Computed values

Calculations on Cd₄Mn₆TeS₃Se₆ (Pm) with MACE-MPA-0 (machine-learned potential) yield a formation energy of -0.50 eV per atom.
Calculations on NaTaF6 (R-3m) with PBEsol yield a formation energy of -3.06 eV per atom.
With MACE-MPA-0 (machine-learned potential), we obtain for KCa2BiO5 (Immm) a formation energy of -2.08 eV per atom.
With optB88-vdW, we obtain for LaAu (Pnma) a formation energy of -0.83 eV per atom.
With PBEsol, we obtain for In₃PAs₂ (P4/mmm) (remark: doubtful: the cell's symmetry or starting geometry may have kept it from a lower structure) a formation energy of 0.20 eV per atom.
Calculations on NbCr₃Al₂C₂ (P3m1) with SevenNet-l3i5 (machine-learned potential) yield a formation energy of -0.27 eV per atom.
With r2SCAN, we obtain for B₅SbAs₄ (R3m) a formation energy of 0.03 eV per atom.
With MACE-MPA-0 (machine-learned potential), we obtain for KUCuTe₃ (Cmcm) a formation energy of -0.73 eV per atom.
Calculations on InGa₅P₃Sb₃ (P3m1) with r2SCAN yield a formation energy of -0.24 eV per atom.
With PBEsol, we obtain for MgRhF₆ (P3) a formation energy of -2.20 eV per atom.
Calculations on Ga₂AsPO₆ (R3m) with MACE-MPA-0+D3(BJ) (machine-learned potential) yield a formation energy of -1.73 eV per atom.
Calculations on InB3N4 (Cm) with AM05 (remark: doubtful: it includes the strain energy of another functional's geometry) yield a formation energy of -0.64 eV per atom.